| Compound | Space group | System | lab value | Theory | Remark | Result |
|---|---|---|---|---|---|---|
| Li4NCl | R-3m | (0001)-plane biaxial strain: -3%, cell clamped out of plane | - | DFT (PBEsol) | - | E_strained − E_unstrained 10.31 meV/atom; average in-plane stress (tensile positive) -4.310 GPa |
| IrPtSi4 | R-3m | at 2 GPa | - | DFT (PBE) | - | DOS within ~0.2 eV of E_F 0.201 states/eV per atom |
| Y6ScAlN8 | C2/m | - | - | r2SCAN meta-GGA | - | V/N 13.5 Å^3/atom |
| ScPb2TaO6 | Pmm2 | - | - | DFT (PBEsol) | - | ΔH_f -2.44 eV per atom |
| Cu2NiV3O8 | C2/m | - | - | PBE+U | - | maximum atom-resolved spin moment 1.750 μ_B |
| BaSr2Pb3O9 | P4/mmm | - | - | r2SCAN meta-GGA | - | density 7.731 g/cm³; mean nearest-neighbour (NN) spacing 2.297 angstrom; cell length a 4.258 angstrom; lattice parameter c 12.77 angstrom; Pb-site bond length averaged over the 6 nearest neighbours 2.129 angstrom |
| AuLiZn2 | Fm-3m | - | - | DFT (PBE) | - | density 9.184 g/cm³; mean nearest-neighbour (NN) spacing 2.699 angstrom; cell length a 6.232 angstrom; Li-site bond length averaged over the 8 nearest neighbours 2.699 angstrom |
| Sn3ZnO4 | Pmm2 | biaxially strained by -0.75% in the (001) plane | - | PBE+D3(BJ) | - | E_strained − E_unstrained 1.100 meV/atom; average in-plane stress (tensile positive) -1.138 GPa |
| 10H-SiC | P3m1 | +2% uniaxial strain along [1-100], other dimensions held | unstrained SiC (6H, P63mc): band gap 3.02 eV (indirect) | PBE0@PBE | - | calculated E_gap 3.47 eV |
| MoN2 (molybdenum dinitride) | P63/mmc | - | - | DFT (PBEsol) | - | frequency of the lowest Γ-point optical mode (negative values denote imaginary frequencies) 161.8 1/cm |
| MnFePtCo9 | P3m1 | - | - | DFT (PBEsol) | - | magnetization M 1.60 μB per atom |
| one-dimensional long-period superstructure PdCu3 | P4/mmm | - | - | DFT (PBE) | - | DOS within ~0.4 eV of E_F 0.300 states/eV per atom |
| HfMoCN | R3m | - | - | r²SCAN+rVV10 | - | DOS within ~0.2 eV of E_F 0.372 states/eV per atom; average Fermi velocity 5.403 10⁵ m/s |
| ZrSn3S8 | - | atomically thin sheet | - | DFT (PBE) | - | calculated E_gap 0.86 eV |
| In5YN6 | P31m | - | - | DFT (PBEsol) | - | V/N 15.9 Å^3/atom |
| MoSn2S6 | C2/m | -3.6% biaxial strain in the (001) plane | - | DFT-LDA | doubtful: the run may have ended in a false, metastable or unconverged electronic or spin state | spin polarization near the Fermi level 5.44 %; maximum atom-resolved spin moment 0.131 μ_B |